{"formula": "Sr3ZrTi2O9", "sg": "P-3m1, no. 164", "case": "neutral zirconium antisite on the titanium site, calculated in a cell of 30 atoms", "xc": "LDA", "mean outward shift of the defect site's first shell of neighbours [Å]": 0.087, "largest shift of a host atom [Å]": 0.112}
{"formula": "La2CCl", "sg": "R-3m", "case": "(11-20) surface, 7.6 Å film", "xc": "SevenNet-l3i5 (machine-learned potential)", "surface energy [J/m2]": 0.37}
{"formula": "Cd4Hg2S5Te", "sg": "P1", "case": "neutral Cd vacancy (site 1 of 4), 24-atom cell", "xc": "GGA-PBE", "mean outward shift of the defect site's first shell of neighbours [Å]": -0.051, "largest shift of a host atom [Å]": 0.206}
{"formula": "Al12P9SbAs2", "sg": "Cm", "xc": "GGA-PBE", "hole mass (harmonic mean over directions) [m_e]": 0.327, "energy of mixing from Al4P3As and Al4P3Sb in the R3m structure [meV/atom]": -0.804}
{"formula": "W3Au", "sg": "Fm-3m, no. 225", "xc": "AM05", "remark": "doubtful: the cell and its end members may not have kept one structure", "energy of mixing from Au and W in the Im-3m structure [meV/atom]": 553.1}
{"formula": "iridium(IV) oxide", "sg": "P42/mnm, no. 136", "case": "fluorine replacing oxygen, 1 out of 16", "xc": "GGA-PBE", "density of states within about 0.4 eV of the Fermi level [states/eV per atom]": 0.458}
{"formula": "2H-SiC", "sg": "P63mc", "case": "neutral H interstitial, 48-atom cell", "observed": "undoped SiC (2H, P63mc): band gap 3.2 eV", "xc": "HSE06@PBE", "calculated widest gap near the Fermi level [eV]": 1.464, "calculated gap between filled and empty levels [eV]": 1.131, "net spin moment of the cell [μB]": 1, "largest spin moment on one atom [μB]": 0.169}
{"formula": "BaAg2SnSe4", "sg": "I222, no. 23", "case": "neutral barium vacancy, calculated in a cell of 32 atoms", "xc": "r²SCAN", "mean outward shift of the defect site's first shell of neighbours [Å]": 0.039, "largest shift of a host atom [Å]": 0.289}
{"formula": "hexagonal trisodium phosphide (0001) surface", "case": "13.2-Å-thick slab", "xc": "GGA-PBE", "electron affinity [eV]": 2.19}
{"formula": "InGa5As2Sb4", "sg": "P3m1, no. 156", "case": "neutral arsenic vacancy (next to 1 Ga and 3 In), calculated in a cell of 36 atoms", "xc": "r²SCAN", "mean outward shift of the defect site's first shell of neighbours [Å]": -0.436, "largest shift of a host atom [Å]": 0.453}
{"formula": "Ti6InAlC2", "sg": "P4/mmm, no. 123", "case": "silicon replacing aluminum, 1 out of 4", "xc": "GGA-PBEsol", "density of states within about 0.4 eV of the Fermi level [states/eV per atom]": 0.676}
{"formula": "ordered Hf0.25Zr0.75O2", "sg": "I-42m, no. 121", "case": "yttrium replacing zirconium (site 2 of 2), 16.7% Y substitution", "xc": "PBE0", "remark": "doubtful: the moment doesn't fit the electron count, so bands are partly filled on this k-mesh", "calculated widest gap near the Fermi level [eV]": 5.431, "calculated gap between filled and empty levels [eV]": 0.000, "net spin moment of the cell [μB]": 0.749, "largest spin moment on one atom [μB]": 0.103}